DFT results

## Mg₅ZnO₆ (No. 12), under +3% shear between [001] and [010]
DFT-PBEsol results
remark: doubtful
hole effective mass mh* harmonically averaged over directions: 1.707 m_e